With DFT (r2SCAN), we obtain for Gd2Ag2Cd (space group P4/mbm) a modulus of rigidity of 23 GPa and a Young's modulus of 62 GPa. With r²SCAN+rVV10, we obtain for TlCuSe (space group P4/nmm) a modulus of rigidity of 7 GPa and a Young's modulus of 21 GPa. With DFT (PBE), we obtain for HfGa4 (space group P4/nmm) a modulus of rigidity of 49 GPa and a Young's modulus of 124 GPa. With DFT (r2SCAN), we obtain for LaYOs4B4 (space group F222) a modulus of rigidity of 63 GPa and a Young's modulus of 172 GPa. Calculations on GdCrReB6 (space group Imm2) with DFT (r2SCAN) yield a modulus of rigidity of 180 GPa and a Young's modulus of 435 GPa. With DFT (r2SCAN), we obtain for CaIrIn4 (space group Pmma) a modulus of rigidity of 40.4 GPa and a Young's modulus of 102 GPa. Calculations on ScNi2Al5 (space group I4/mmm) with DFT (r2SCAN) yield a modulus of rigidity of 82 GPa and a Young's modulus of 198 GPa. Calculations on LiBaSb (space group P6_3/mmc) with DFT (r2SCAN) yield a modulus of rigidity of 25.3 GPa and a Young's modulus of 60 GPa. With r²SCAN+rVV10, we obtain for strontium metavanadate (space group C2/m) a modulus of rigidity of 21 GPa and a Young's modulus of 53 GPa. With DFT (PBE), we obtain for Cr3O2(BO3)2 (space group P-1) a modulus of rigidity of 103 GPa and a Young's modulus of 258 GPa. With DFT (r2SCAN), we obtain for Zr2TiFe3Si3 (space group Ima2) a modulus of rigidity of 93.6 GPa and a Young's modulus of 231 GPa. Calculations on FeNiAs2 (space group Pmc2_1) (NM calculation) with DFT (r2SCAN) yield a modulus of rigidity of 80 GPa and a Young's modulus of 205 GPa.